First-principles data

Task: estimate the RPBE against the same mixture relaxed again result for Ta4N5 (tantalum nitride) (I4/m) (compare: mixture).
Answer: RPBE reaction energy for formation from the competing phases 42 meV atom⁻¹

Q: What does RPBE against the same mixture relaxed again give for ScCuSb (scandium copper antimonide) (P3m1) (compare: mixture)?
A: The RPBE reaction energy for formation from the competing phases is 54 meV atom⁻¹.

Task: estimate the RPBE against the same mixture relaxed again result for intermetallic LaCo3Al3 (P4/nmm) (compare: mixture).
Answer: RPBE reaction energy for formation from the competing phases 22 meV atom⁻¹

Task: estimate the RPBE against the same mixture relaxed again result for CaTaN2 (calcium tantalum nitride) (Fd-3m) (compare: mixture).
Answer: RPBE reaction energy for formation from the competing phases 85 meV atom⁻¹

Q: What does RPBE against the same mixture relaxed again give for ErCo3Si2 (Imma) (compare: mixture)?
A: The RPBE reaction energy for formation from the competing phases is -26 meV atom⁻¹.

Q: What does RPBE against the same mixture relaxed again give for Co2HfGe (cobalt hafnium germanide) (Fm-3m) (compare: mixture)?
A: The RPBE reaction energy for formation from the competing phases is 63 meV atom⁻¹.

Q: What does RPBE against the same mixture relaxed again give for TaRu3C (Pm-3m) (compare: mixture)?
A: The RPBE reaction energy for formation from the competing phases is 166 meV atom⁻¹.

Task: estimate the RPBE against the same mixture relaxed again result for K3Au (Cmcm) (compare: mixture).
Answer: RPBE reaction energy for formation from the competing phases -8 meV atom⁻¹

Task: estimate the RPBE against the same mixture result for V2GaAl20 (Fd-3m) (compare: mixture).
Answer: RPBE reaction energy for formation from the competing phases 8 meV atom⁻¹

Task: estimate the RPBE against the same mixture relaxed again result for FeCoAs (iron cobalt arsenide) (P-62m) (compare: mixture).
Answer: RPBE reaction energy for formation from the competing phases 74 meV atom⁻¹

Task: estimate the RPBE against the same mixture relaxed again result for Ba4CuNiTi2O12 (Cm) (compare: mixture).
Answer: RPBE reaction energy for formation from the competing phases 53 meV atom⁻¹

Q: What does RPBE against the same mixture relaxed again give for MnIrSi2 (manganese iridium silicide) (Fm-3m) (compare: mixture)?
A: The RPBE reaction energy for formation from the competing phases is 98 meV atom⁻¹.

Task: estimate the RPBE against the same mixture relaxed again result for intermetallic TaFe3 (P63/mmc) (compare: mixture).
Answer: RPBE reaction energy for formation from the competing phases 164 meV atom⁻¹

Q: What does RPBE against the same mixture relaxed again give for Sc6Hf2WC8 (scandium hafnium tungsten carbide) (P-31m) (compare: mixture)?
A: The RPBE reaction energy for formation from the competing phases is 47 meV atom⁻¹.

Task: estimate the RPBE against the same mixture result for TbFeSi (terbium iron silicide) (P4/nmm) (compare: mixture).
Answer: RPBE reaction energy for formation from the competing phases -51 meV atom⁻¹

Q: What does RPBE against the same mixture relaxed again give for Nb13Co11Ge12 (niobium cobalt germanide) (Pm) (compare: mixture)?
A: The RPBE reaction energy for formation from the competing phases is 89 meV atom⁻¹.

Q: What does RPBE against the same mixture relaxed again give for FeCo2Si3 (iron cobalt silicide) (Cmmm) (compare: mixture)?
A: The RPBE reaction energy for formation from the competing phases is 141 meV atom⁻¹.

Task: estimate the RPBE against the same mixture relaxed again result for Ti5Al3N3 (titanium aluminum nitride) (P3m1) (compare: mixture).
Answer: RPBE reaction energy for formation from the competing phases 50 meV atom⁻¹

Task: estimate the RPBE against the same mixture result for ScMg2 (P-3m1) (compare: mixture).
Answer: RPBE reaction energy for formation from the competing phases 32 meV atom⁻¹

Q: What does RPBE against the same mixture relaxed again give for intermetallic Ni2IrPt2 (R-3m) (compare: mixture)?
A: The RPBE reaction energy for formation from the competing phases is 56 meV atom⁻¹.

Task: estimate the RPBE against the same mixture relaxed again result for Zr2AlN MAX phase (compare: mixture).
Answer: RPBE reaction energy for formation from the competing phases 24 meV atom⁻¹

Q: What does RPBE against the same mixture relaxed again give for Ra3Sn2Te6 (radium tin telluride) (R-3c) (compare: mixture)?
A: The RPBE reaction energy for formation from the competing phases is 35 meV atom⁻¹.

Q: What does RPBE against the same mixture relaxed again give for Lu15In4HfN20 (lutetium indium hafnium nitride) (R3m) (compare: mixture)?
A: The RPBE reaction energy for formation from the competing phases is 57 meV atom⁻¹.

Q: What does RPBE against the same mixture relaxed again give for LiYTe5 (lithium yttrium telluride) (Cmcm) (compare: mixture)?
A: The RPBE reaction energy for formation from the competing phases is 26 meV atom⁻¹.